Relaxed structures from a DFT study of Si on C's site next to Si on C's site in SiC (P63mc); 4H polytype, on the C site with 4 Si at 1.88 to 1.90 Å

They can include metastable forms, forms that only their symmetry keeps from distorting, and reference structures, such as a clean host or a free molecule. Many lattices were held, and may come from another functional. Learned potentials proposed many of the starting structures, and made any amorphous part.

A supercell with the defect (78 C and 82 Si atoms, charge +2), relaxed in r2SCAN:
160
Lattice="-6.1558 10.6622 0 7.6948 -2.6655 -10.0772 -12.3116 -5.3311 0" pbc="T T T"
Si -1.521 -2.653 -10.066
Si 0.037 -0.005 -10.073
Si 1.546 2.641 -10.074
Si -1.434 2.679 -10.067
Si -0.013 5.336 -10.074
Si 2.963 5.263 -10.074
Si -3.018 5.42 -10.072
Si 0.073 -5.166 -9.972
Si -6.419 -0.126 -9.966
Si -2.898 -0.014 -9.968
Si -7.939 2.501 -9.967
Si -4.175 2.923 -9.713
C -6.149 -5.323 -8.207
C -3.068 -5.33 -8.204
C -7.71 -2.664 -8.199
C -4.612 -2.652 -8.202
C -1.541 -2.664 -8.186
C 1.531 -2.664 -8.196
C 4.612 -2.661 -8.202
C -9.27 -0.02 -8.184
C -0.005 -0.002 -8.187
C 3.073 -0.001 -8.201
C -10.782 2.654 -8.201
C -1.531 2.667 -8.175
C 1.532 2.657 -8.187
C -3.076 5.339 -8.184
C -0.011 5.328 -8.188
C -6.202 -0.017 -8.122
C -3.062 0.008 -8.126
C -7.736 2.637 -8.123
C -6.147 5.342 -8.13
C -4.566 2.696 -7.984
Si -4.608 -6.226 -7.597
Si -3.084 -3.555 -7.562
Si -6.158 -3.537 -7.595
Si 1.536 -0.889 -7.567
Si 4.616 -0.884 -7.589
Si 3.07 1.771 -7.566
Si -3.083 7.123 -7.564
Si -0.011 7.106 -7.568
Si -0.005 -3.531 -7.525
Si -7.741 -0.901 -7.525
Si -4.629 -0.893 -7.541
Si -1.521 -0.9 -7.519
Si -9.271 1.745 -7.527
Si -6.177 1.768 -7.519
Si 0.011 1.77 -7.542
Si -7.709 4.437 -7.544
Si 1.516 4.429 -7.544
Si -4.602 4.501 -7.453
Si -1.534 4.451 -7.539
Si -3.019 1.767 -7.449
C -7.695 -6.216 -5.705
C -9.238 -3.556 -5.677
C -3.083 -3.553 -5.67
C -6.153 -3.521 -5.722
C -10.786 -0.894 -5.651
C -7.714 -0.875 -5.656
C -4.617 -0.877 -5.656
C 1.52 -0.899 -5.686
C -12.319 1.777 -5.679
C -9.236 1.756 -5.658
C 0 1.774 -5.652
C -10.747 4.432 -5.723
C -7.692 4.439 -5.658
C -3.1 7.106 -5.684
C -1.539 -0.894 -5.642
C -6.153 1.782 -5.642
C -3.055 1.775 -5.597
C -1.545 4.446 -5.65
C -4.615 4.464 -5.602
C -6.169 7.111 -5.649
Si -6.122 -5.31 -5.184
Si -4.618 -2.657 -5.056
Si -7.697 -2.647 -5.093
Si 3.056 -0.016 -5.097
Si -10.76 2.657 -5.094
Si -9.231 5.33 -5.056
Si -1.565 7.992 -5.096
Si -1.549 -2.669 -5.028
Si -9.249 -0.007 -5.025
Si -6.162 0.003 -5.034
Si -3.074 -0.005 -5.013
Si -0.001 -0.003 -5.033
Si -7.699 2.662 -5.035
Si -4.612 2.67 -5.013
Si -1.522 2.674 -5.008
Si 1.539 2.66 -5.035
Si -6.166 5.337 -5.017
Si -3.073 5.345 -5.016
Si -0.005 5.337 -5.035
Si -4.63 7.995 -5.044
C -12.247 5.37 -3.345
C -9.263 -5.357 -3.219
C -4.614 -2.654 -3.159
C -7.687 -2.635 -3.216
C -13.887 2.655 -3.219
C -10.742 2.659 -3.217
C -9.226 5.33 -3.159
C -4.638 7.985 -3.161
C -10.766 -2.671 -3.142
C -12.312 0.011 -3.142
C -9.238 -0.002 -3.136
C -6.157 0.004 -3.149
C -3.077 0.002 -3.138
C -0.003 -0.005 -3.149
C -7.695 2.663 -3.149
C -4.614 2.668 -3.138
C -1.527 2.675 -3.132
C -6.164 5.326 -3.142
C -3.078 5.337 -3.139
C -7.706 7.992 -3.147
Si -7.671 -4.453 -2.843
Si -12.307 3.582 -2.843
Si -10.753 6.233 -2.57
Si -10.775 -4.453 -2.531
Si -12.301 -1.769 -2.513
Si -9.223 -1.786 -2.537
Si -6.15 -1.77 -2.54
Si -3.074 -1.768 -2.52
Si -13.857 0.895 -2.526
Si -10.774 0.904 -2.537
Si -7.695 0.889 -2.523
Si -4.615 0.893 -2.518
Si -1.536 0.894 -2.518
Si -15.421 3.536 -2.541
Si -9.226 3.557 -2.538
Si -6.155 3.551 -2.518
Si -3.073 3.556 -2.515
Si -7.689 6.22 -2.519
Si -4.627 6.21 -2.52
Si -6.17 8.879 -2.523
Si -12.49 3.757 -0.675
Si -13.765 5.96 -0.674
C -10.828 -4.454 -0.629
C -12.288 -1.76 -0.623
C -9.207 -1.8 -0.628
C -6.115 -1.74 -0.634
C -13.884 0.85 -0.625
C -10.779 0.926 -0.628
C -7.692 0.89 -0.626
C -4.613 0.9 -0.628
C -1.548 0.908 -0.629
C -15.558 3.457 -0.626
C -6.146 3.542 -0.626
C -3.076 3.541 -0.627
C -9.18 3.575 -0.63
C -7.648 6.229 -0.625
C -4.639 6.177 -0.629
C -10.598 6.322 -0.648
C -9.209 8.929 -0.628
C -6.203 8.88 -0.631
Si -13.839 -2.653 -0.011
Si -10.769 -2.678 -0.001
Si -12.318 0.014 0
Si -6.14 0.036 -0.002
Si -3.073 0.03 -0.006
Si -0.049 -0.01 -0.008
Si -4.61 2.665 -0.006
Si -3.107 5.296 -0.006
